Li8Ge in I4/mmm by vdW-DF-C09 → enthalpy of formation -0.14 eV/atom
AlCd2AgSe4 in P1, ordering with P1 symmetry, 50% of pairs unlike by r2SCAN meta-GGA → enthalpy of formation -0.69 eV/atom
ordered Al0.25In0.25Ga0.5P0.25Sb0.75 in P1, ordering with P1 symmetry, 83% of pairs unlike by WC (remark: doubtful: it includes the strain energy of another functional's geometry) → enthalpy of formation -0.13 eV/atom
Mo3Cr5 in P4/mmm by r2SCAN meta-GGA → enthalpy of formation 0.25 eV/atom
La2Rh4FeAs3 in P-4m2 by HSE06 hybrid DFT (remark: doubtful: it includes the strain energy of another functional's geometry) → enthalpy of formation -1.09 eV/atom
ordered SnCdSe0.5Te1.5 in R-3m by PET-OMAD-S (machine-learned potential) → enthalpy of formation -0.32 eV/atom
Al2InCr in I4/mmm by BEEF-vdW → enthalpy of formation 0.10 eV/atom
ZrCu2Cs2Te4 in P1 by SG4 (remark: doubtful: it includes the strain energy of another functional's geometry) → enthalpy of formation -0.58 eV/atom
Al4Pd3AgNa2 in P-4m2 by DFT-LDA (remark: doubtful: it includes the strain energy of another functional's geometry) → enthalpy of formation -0.37 eV/atom
ordered Ga0.2Al0.8Sb0.4As0.6 in I-4m2 by PBEsol+D3(BJ) → enthalpy of formation -0.23 eV/atom
InYGa in P-62m by DFT (PBEsol) → enthalpy of formation -0.56 eV/atom
Rb2Te5 in C2/m by MS1 → enthalpy of formation -0.62 eV/atom
NbSr2O4 in I4/mmm by MACE-MPA-0 (machine-learned potential) → enthalpy of formation -2.90 eV/atom
Pt2NiCu in P-1 by HSE06 hybrid DFT (remark: doubtful) → enthalpy of formation -0.24 eV/atom
ZnCo2Fe in Fm-3m by r2SCAN meta-GGA → enthalpy of formation -0.06 eV/atom
Sn2In3Cu2 in C2/m by optPBE-vdW (remark: doubtful: it includes the strain energy of another functional's geometry) → enthalpy of formation 0.10 eV/atom